First-principles data

PBE predicts that a freestanding sheet of SnZnSSe (on the lattice of SnCdSSe) (remark: doubtful) has a valence band maximum below the vacuum level of 5.38 eV.